Computed values

Q: What does LAK on r²SCAN geometries give for 3C-SiC (space group F-43m) with 1.56% of the C atoms replaced by Ga (7.6×10²⁰ cm⁻³) (without spin-orbit coupling, periodic arrangement of neutral dopant atoms, undoped bulk r2SCAN cell dimensions) (remark: not checked against measurements)?
A: The computed mean energy of the minority-spin Ga p level in the gap (above the valence band edge) is 1.26 eV, the computed bottom of the minority-spin Ga p level in the gap (above the valence band edge) is 0.92 eV, the computed top of the minority-spin Ga p level in the gap (above the valence band edge) is 1.51 eV, the filling of the minority-spin Ga p level in the gap is 67 % and the share on Ga of the minority-spin Ga p level in the gap is 30 %.

Task: estimate the LAK on r²SCAN geometries result for 3C-SiC (F-43m) containing 1.5×10²¹ cm⁻³ of substitutional Ga_C (3.12% of the C sublattice) (without spin-orbit coupling, periodic arrangement of neutral dopant atoms, undoped bulk r2SCAN cell dimensions) (remark: not checked against measurements; the valence band edge is ill-defined).
Answer: computed mean energy of the minority-spin Ga p level in the gap (above the valence band edge) 1.13 eV, computed bottom of the minority-spin Ga p level in the gap (above the valence band edge) 0.81 eV, computed top of the minority-spin Ga p level in the gap (above the valence band edge) 1.38 eV, filling of the minority-spin Ga p level in the gap 67 % and share on Ga of the minority-spin Ga p level in the gap 30 %